Simulation summary

## Al4NbTi (F-43m, cubic)
PET-MAD-S 1.6 (machine-learned potential) results
bulk elastic modulus: 130 GPa

## GaInLaY (P4mm, tetragonal)
MACE-MPA-0 (machine-learned potential) results
bulk elastic modulus: 54 GPa